Crystal; Symmetry; Theory; Remark; Result
BaTl2Se2O8; R-3m; DFT-r2SCAN; doubtful; hole conductivity effective mass (directional harmonic mean) 2.516 m0
In2Ga3P5; Imm2; DFT-PBEsol; -; "hole conductivity effective mass (directional harmonic mean) 0.199 m0; Voigt–Reuss–Hill shear modulus 42.84 GPa; Hill Young's modulus EH 108.2 GPa; ν_VRH 0.263; empirical Vickers hardness estimate 6.469 GPa"
magnesium orthostannate (Mg2SnO4); I-42d; DFT-PBEsol; -; calculated direct gap Eg,dir 2.054 eV
magnesium metastannate (MgSnO3); R32; DFT-PBEsol; -; volume per atom 11.3 Å³ per atom